First-principles data

The band of the Si-O stretch of OH bonded to Si (mixed with the motion of the slab's own bonds; the higher in wavenumber of 2 such; 2 modes per cell) at the reacting site after the step O-HfCl3* + H2O → O-HfCl2(OH)* + HCl (earlier: HfCl4 binds at O-H and loses Cl as HCl) on OH-terminated α-cristobalite SiO2(101) with 4.9 single Si-OH groups per nm² (A_cell = 1.6 nm²) was studied in rev-vdW-DF2 (remark: the product may have lower forms), where its ⟨d⟩ of the stretching bonds equals 1.627 Å.